According to r2SCAN, Ag5Pt3 (space group Cmmm) has a mean atomic volume of 16.4 Å^3/atom.
At the r2SCAN level, a Mg substitutional on Ir (Mg_Ir) in D019 Ir3W (1 out of 18) shows a near-Fermi-level density of states (DOS, window half-width ≈ 0.4 eV) of 0.543 states/eV per atom.
According to r2SCAN, the (010) surface of Fe2P2O7 (space group C2/m) (12.0 Å thick film) has an average nearest-neighbour interatomic distance of 1.621 Å, a film thickness measured between the outermost atomic centers of 10.72 Å and a minimum atomic pair distance r_min of 1.513 Å.
According to HSE06, MgSrBaSi2O7 (space group P2_1) has a calculated electronic band gap of 6.31 eV.